With DFT-LDA, we obtain for a (10-10) slab of hexagonal Mg2Tl intermetallic in P-62m, no. 189 (thickness t = 21.1 Å) a DOS within ~0.2 eV of EF of 0.353 states/eV per atom.
Calculations on monoclinic Fe4Si3Ge5 in C2, no. 5 with DFT (PBEsol) yield a volume of 16 Å3/atom.
Calculations on monoclinic Sn2PbGeSeTe3 in Pm, no. 6 with HSE06 hybrid DFT (remark: doubtful: it includes the strain energy of another functional's geometry) yield an energy of mixing ΔE_mix (reference states: Sn2Ge2SeTe3 and Sn2Pb2SeTe3, both in space group R3m) of -1.038 meV atom⁻¹.
Calculations on bismuth on the germanium site (next to 6 Se) in trigonal SnGeSSe3 in P3m1, no. 156 (sublattice concentration 1/6) with rVV10 yield a calculated ε(lowest unoccupied) − ε(highest occupied) of 0.000 eV.
With r²SCAN+SOC, we obtain for a neutral N vacancy in NbCrN in P4/nmm (24-atom cell, from the pure elements) an energy of formation of 2.9 eV.
Calculations on a free-standing 2D crystal of rhombohedral Sb2STe2 in R-3m, no. 166 (1L) with r²SCAN+D3(BJ) yield a cleaving energy of 0.3 J/m2.
With HISS, we obtain for the (100) surface of RbLi2F3 in I4/mmm (5.8 Å film) a calculated band gap of 8.3 eV.
Calculations on tantalum on the niobium site (site 2 of 2) in trigonal Nb2MoSe4Te2 in P3m1, no. 156 (with 25% tantalum) with optB88-vdW yield a DOS within ~0.4 eV of EF of 0.681 states/eV per atom.
Calculations on a slab model of the (100) surface of scandium indium nitride (ScIn4N5) (approx. thickness: 7 Å, orientation: {310} (parent cubic basis), substitution: Y for outermost In) with HSE06 hybrid DFT yield an EA of 2.6 eV.
With rVV10, we obtain for a free-standing 2D crystal of hexagonal molybdenum(IV) telluride (MoTe2) in P-6m2, no. 187 (1L) an average electron effective mass of 0.58 m0.
With DFT (PBEsol), we obtain for MnPt2Pd6 in C2/m (remark: not the ground state) a magnetic moment per atom of 0.5 μ_B/atom.
With r2SCAN meta-GGA, we obtain for orthorhombic Ba5SSe4 in Immm, no. 71 a calculated band gap of 2.4 eV.